Computed values

| crystal | symmetry | case | theory | remark | surface energy [J/m2] |
|---|---|---|---|---|---|
| CH2ClF | P21 | (012) surface | r2SCAN+rVV10 | - | 0.17 |
| TlInGaI3 | P21/m | (012) surface | r2SCAN+rVV10 | - | 0.23 |
| Bi2 Ca1 F10 Sr6 | No. 139 | (109) facet | DFT-r2SCAN | - | 0.49 |
| CsRbHfMoN4 | P213 | (110) surface | DFT-r2SCAN | - | 1.16 |
| melanotekite (Pb2Fe2Si2O9) | - | (010) facet | r2SCAN+U | - | 0.60 |
| Pb3Cd2O8 | P4332 | (110) surface | DFT-r2SCAN | - | 0.70 |
| Pb1 Pd1 Ti1 | No. 42 | (311) facet | DFT-r2SCAN | may be polar | 1.27 |
| A15 Mo3Ge | - | (221) facet | DFT-r2SCAN | - | 2.76 |